First-principles data

Compound, Symmetry, Theory, Computed E_gap [eV]
Ag4Bi3GeTe8, R-3m, r²SCAN+rVV10, 0.00